V_O–H complex near the a-SiO2/a-InGaZnO4 interface, model 2 (6.6 Å into the amorphous InGaZnO4 from interface 1) was studied in HISS (remark: one site in one model; the defect moves or rebonds away from this site; a lower structure may be missing; the passivant doesn't stay bonded at the defect; its depth differs with its charge; not checked against measurements), where its dissociation energy for release of a free H atom, defect charge q = +2 in both initial and final states equals -0.17 eV.